{"formula": "gaseous RuFCl", "case": "name: chlorofluororuthenium", "xc": "binary-encounter-Bethe (BEB) theory on G0W0 levels//ωB97X-D3(BJ)", "remark": "not checked against measurements", "total ionisation cross section σ_ion for 100 eV electrons [Å²]": 9.76, "total ionisation cross section σ_ion for 200 eV electrons [Å²]": 8.12, "total ionisation cross section σ_ion for 500 eV electrons [Å²]": 4.98, "total ionisation cross section σ_ion for 1000 eV electrons [Å²]": 3.07}
{"formula": "gaseous RhO(OH)2", "case": "name: dihydroxooxorhodium", "xc": "binary-encounter-Bethe (BEB) theory on G0W0 levels//ωB97X-D3(BJ)", "remark": "not checked against measurements", "total ionisation cross section σ_ion for 100 eV electrons [Å²]": 11.0, "total ionisation cross section σ_ion for 200 eV electrons [Å²]": 9.43, "total ionisation cross section σ_ion for 500 eV electrons [Å²]": 5.93, "total ionisation cross section σ_ion for 1000 eV electrons [Å²]": 3.69}
{"formula": "gaseous AsCl2(OiPr)", "case": "name: dichloro(isopropoxy)arsine", "xc": "binary-encounter-Bethe (BEB) theory on G0W0 levels//ωB97X-D3(BJ)", "remark": "not checked against measurements", "total ionisation cross section σ_ion for 100 eV electrons [Å²]": 19.9, "total ionisation cross section σ_ion for 200 eV electrons [Å²]": 15.6, "total ionisation cross section σ_ion for 500 eV electrons [Å²]": 9.07, "total ionisation cross section σ_ion for 1000 eV electrons [Å²]": 5.47}
{"formula": "gaseous PdO(OH)", "case": "name: hydroxooxopalladium", "xc": "binary-encounter-Bethe (BEB) theory on G0W0 levels//ωB97X-D3(BJ)", "remark": "not checked against measurements", "total ionisation cross section σ_ion for 100 eV electrons [Å²]": 9.36, "total ionisation cross section σ_ion for 200 eV electrons [Å²]": 8.04, "total ionisation cross section σ_ion for 500 eV electrons [Å²]": 5.07, "total ionisation cross section σ_ion for 1000 eV electrons [Å²]": 3.16}
{"formula": "gaseous Y(NCO)3", "case": "name: tris(isocyanato)yttrium", "xc": "binary-encounter-Bethe (BEB) theory on Hartree-Fock orbitals with an ωB97M-V threshold", "remark": "not checked against measurements", "total ionisation cross section σ_ion for 100 eV electrons [Å²]": 15.4, "total ionisation cross section σ_ion for 200 eV electrons [Å²]": 13.2, "total ionisation cross section σ_ion for 500 eV electrons [Å²]": 8.22, "total ionisation cross section σ_ion for 1000 eV electrons [Å²]": 5.10}
{"formula": "gaseous IF2", "case": "name: iodine difluoride", "xc": "binary-encounter-Bethe (BEB) theory on G0W0 levels//ωB97X-D3(BJ)", "remark": "not checked against measurements", "total ionisation cross section σ_ion for 100 eV electrons [Å²]": 6.83, "total ionisation cross section σ_ion for 200 eV electrons [Å²]": 5.82, "total ionisation cross section σ_ion for 500 eV electrons [Å²]": 3.63, "total ionisation cross section σ_ion for 1000 eV electrons [Å²]": 2.26}
{"formula": "gaseous TaH5", "case": "name: tantalum pentahydride", "xc": "binary-encounter-Bethe (BEB) theory on G0W0 levels//ωB97X-D3(BJ)", "remark": "not checked against measurements", "total ionisation cross section σ_ion for 100 eV electrons [Å²]": 7.30, "total ionisation cross section σ_ion for 200 eV electrons [Å²]": 5.53, "total ionisation cross section σ_ion for 500 eV electrons [Å²]": 3.15, "total ionisation cross section σ_ion for 1000 eV electrons [Å²]": 1.88}
{"formula": "gaseous AlMe2(OSiH3)", "case": "name: dimethyl(siloxo)aluminium", "xc": "binary-encounter-Bethe (BEB) theory on G0W0 levels//ωB97X-D3(BJ)", "remark": "not checked against measurements", "total ionisation cross section σ_ion for 100 eV electrons [Å²]": 14.6, "total ionisation cross section σ_ion for 200 eV electrons [Å²]": 11.4, "total ionisation cross section σ_ion for 500 eV electrons [Å²]": 6.54, "total ionisation cross section σ_ion for 1000 eV electrons [Å²]": 3.93}
{"formula": "gaseous MoF5(hmds)", "case": "name: (bis(trimethylsilyl)amido)pentafluoromolybdenum", "xc": "binary-encounter-Bethe (BEB) theory on Hartree-Fock orbitals with an ωB97M-V threshold", "remark": "not checked against measurements", "total ionisation cross section σ_ion for 100 eV electrons [Å²]": 30.0, "total ionisation cross section σ_ion for 200 eV electrons [Å²]": 25.3, "total ionisation cross section σ_ion for 500 eV electrons [Å²]": 15.5, "total ionisation cross section σ_ion for 1000 eV electrons [Å²]": 9.61}
{"formula": "gaseous SiF4(thf)", "case": "name: tetrafluoro(tetrahydrofuran)silicon", "xc": "binary-encounter-Bethe (BEB) theory on G0W0 levels//ωB97X-D3(BJ)", "remark": "not checked against measurements", "total ionisation cross section σ_ion for 100 eV electrons [Å²]": 18.4, "total ionisation cross section σ_ion for 200 eV electrons [Å²]": 15.8, "total ionisation cross section σ_ion for 500 eV electrons [Å²]": 9.94, "total ionisation cross section σ_ion for 1000 eV electrons [Å²]": 6.20}
{"formula": "gaseous Htfac", "case": "name: trifluoroacetylacetone (enol)", "xc": "binary-encounter-Bethe (BEB) theory on G0W0 levels//ωB97X-D3(BJ)", "remark": "not checked against measurements", "total ionisation cross section σ_ion for 100 eV electrons [Å²]": 16.6, "total ionisation cross section σ_ion for 200 eV electrons [Å²]": 14.4, "total ionisation cross section σ_ion for 500 eV electrons [Å²]": 9.09, "total ionisation cross section σ_ion for 1000 eV electrons [Å²]": 5.68}
{"formula": "gaseous HNSi", "case": "name: iminosilylene", "xc": "binary-encounter-Bethe (BEB) theory on G0W0 levels//ωB97X-D3(BJ)", "remark": "not checked against measurements", "total ionisation cross section σ_ion for 100 eV electrons [Å²]": 5.59, "total ionisation cross section σ_ion for 200 eV electrons [Å²]": 4.26, "total ionisation cross section σ_ion for 500 eV electrons [Å²]": 2.42, "total ionisation cross section σ_ion for 1000 eV electrons [Å²]": 1.45}